DFT results

1. CdKSbBr3Cl3 (P1): r²SCAN calculated energy gap 3.38 eV
2. ordered AuAlSe1.5S0.5 (Pm): HSE06+BSE lowest direct exciton binding energy 0.352 eV, energy of the lowest optically active exciton 2.427 eV
3. Al6P3As2Sb (Pmm2): EV93 electron band mass 0.35 m0
4. ZnPt4Ca3 (I4/mmm): PBEsol mean atomic volume 18.1 Å^3/atom
5. La2BaSe3 (P-3m1): r²SCAN E_form -2.28 eV atom⁻¹
6. FeSr2BaO5 (Immm): OFR2 (remark: doubtful: it includes the strain energy of another functional's geometry) E_form -2.42 eV atom⁻¹
7. MoNb (Imma): PET-OMAD-S (machine-learned potential) Debye characteristic temperature from elastic data 345.1 K; vs observed: Nb0.5Mo0.5 (alloy, bcc, Im-3m): Debye temperature = 380 K (calorimetric)
8. Pt2YGe2 (I4/mmm): HSE06 softest optical mode frequency at q = 0 (negative if unstable) -28.93 cm-1
9. SiSSe (Ima2), +2% biaxial strain in the (010) plane, other dimensions held: rVV10 (remark: doubtful: it relaxed to a cell whose proportions differ from the given one's by over 8%) calculated energy gap 1.89 eV
10. ZnLa2Ca (P4/mmm): r²SCAN density of states within about 0.2 eV of the Fermi energy 1.075 states/eV per atom, average band velocity magnitude at EF 2.553 10⁵ m/s
11. SnPb3MgTe5 (R3m): LDA harmonic mean of the directional hole effective masses 0.095 m0
12. GaAl2P3 (Pmn21): vdW-DF3-opt2 calculated energy gap 1.48 eV
13. InTa3 (Pm-3n), 6 GPa: HSE06 density of states within about 0.2 eV of the Fermi energy 1.164 states/eV per atom
14. Cu10RhPt (C2/m): optB88-vdW (remark: doubtful: it includes the strain energy of another functional's geometry) E_form -0.03 eV atom⁻¹
15. HfAu (Pmma): r2SCAN+SOC density of states within about 0.2 eV of the Fermi energy 0.977 states/eV per atom, average band velocity magnitude at EF 3.439 10⁵ m/s
16. Zn2PdBaSi (I4mm), under +3% shear between [110] and [001]: PBEsol (remark: without LO-TO splitting) highest Γ-point phonon frequency 285 cm-1
17. Fr6H2BrCl3 (Cm), +3% biaxial strain in the (100) plane, other dimensions held: HISS calculated energy gap 3.85 eV
18. ordered KGaSTe0.5Se0.5 (Pm): PBEsol (remark: without LO-TO splitting) highest Γ-point phonon frequency 463 cm-1
19. Al5N3As2 (R3m), on the lattice of Ga5N3As2: r²SCAN density of states within about 0.2 eV of the Fermi energy 0.087 states/eV per atom
20. ordered AlP0.25As0.25Sb0.5 (P3m1): r2SCAN+D3(BJ)-ATM mean atomic volume 25.1 Å^3/atom
21. TiNH (F-43m): PBEsol (remark: without LO-TO splitting) highest Γ-point phonon frequency 1099 cm-1
22. AsSb3Se3Te3 (Pm): BEEF-vdW electron band mass 0.16 m0
23. SnPd2Ag (P4mm): PBEsol density of states within about 0.2 eV of the Fermi energy 0.500 states/eV per atom
24. Ag5H4F (C2/m): HSE06 density of states within about 0.2 eV of the Fermi energy 0.079 states/eV per atom
25. ordered ZnSn0.5Si0.5Sb0.5P1.5 (P1): SCAN0 calculated energy gap 2.16 eV
26. GeTa3C3Sn (Amm2): vdW-DF-cx density of states within about 0.2 eV of the Fermi energy 0.387 states/eV per atom
27. Zn3LaSi (I4mm), in the unit cell of LaZn3Al: r2SCAN+rVV10 density of states within about 0.2 eV of the Fermi energy 0.316 states/eV per atom
28. SnNi4Y (Cmmm): mBEEF mean atomic volume 14.9 Å^3/atom
29. Hg2Te2Se3S (Cm), -1.5% biaxial strain in the (001) plane: r2SCAN+D3(BJ) (remark: without LO-TO splitting) highest Γ-point phonon frequency 305 cm-1
30. Cu2YLaO4 (P-3m1): SevenNet-l3i5+D3(BJ) (machine-learned potential) arithmetic mean of the Voigt and Reuss shear moduli 23.99 GPa, Hill Young's modulus EH 67.07 GPa, elastic modulus C11 145.4 GPa, elastic modulus C12 65.40 GPa, elastic modulus C13 90.09 GPa, elastic modulus C33 257.2 GPa
31. ZnPdRhCd (F-43m), in the unit cell of MgRhPdZn: PBEsol density of states within about 0.2 eV of the Fermi energy 0.218 states/eV per atom, average band velocity magnitude at EF 8.017 10⁵ m/s
32. TlHSe (Pm): r2SCAN+rVV10 softest optical mode frequency at q = 0 (negative if unstable) 46.93 cm-1